| Crystal | Symmetry | System | Method | Remark | Result |
|---|---|---|---|---|---|
| InB3N2Sb2 | P-4m2 | - | r2SCAN | without LO-TO splitting | highest Γ-point phonon frequency 697 cm⁻¹ |
| SnPtYLi | #216 | - | PBEsol | - | formation energy per atom -0.96 eV per atom |
| ScGaZnO4 | R3m | -0.75% biaxial strain in the (0001) plane | r2SCAN | - | lattice parameter along the a axis 3.247 Å; lattice parameter c 25.69 Å; theoretical density 5.184 g/cm3; mean nearest-neighbor separation 1.961 Å; shortest Zn nearest-neighbour distance 1.954 Å; first-shell Zn bond distance (max.) 1.980 Å |
| Ag2BaO2 | #141 | - | r2SCAN+rVV10 | - | formation energy per atom -1.30 eV per atom |